DFT results

crystal; case; method; remark; result
CCCC on Ru(10-11); -; r2SCAN+rVV10//rev-vdW-DF2; the same calculation in rev-vdW-DF2 missed its lab check; reaction energy of formation from gaseous CH4 and gaseous H2 5.84 eV
CH3NHCH adsorbed on Mo(110); -; RPBE//rev-vdW-DF2; the same calculation in rev-vdW-DF2 missed its lab check; reaction energy to form it from the gases CH4, NH3 and H2 2.15 eV
interstitial O in amorphous InGaZnO4 (cooled at 270 K/ps); at a site where it rests at charge 0 as a peroxide ion, with O bonded to Zn at 2.02 Å, Ga at 2.06 Å, and O bonded to Ga at 1.98 Å, Zn at 2.03 Å, Fermi level at the conduction band minimum, against ½O2; DD-PBE0; "a learned potential made the glass; not checked against measurements, and a related check on crystals missed; one site in one model; includes a lasting rearrangement of the glass"; "formation energy at charge 0 0.55 eV; formation energy at charge -2 -2.74 eV"